PBE gives tetragonal Mn2CuScS4 (space group P4/mmm, no. 123) a density of states N(E) averaged over approximately EF ± 0.2 eV of 0.478 states/eV per atom, a spin polarization near the Fermi level of 31.73 % and a maximum local spin moment of 1.331 μB.

optB88-vdW predicts that trigonal PtSeTe (space group P3m1, no. 156) has a density of states N(E) averaged over approximately EF ± 0.2 eV of 0.328 states/eV per atom.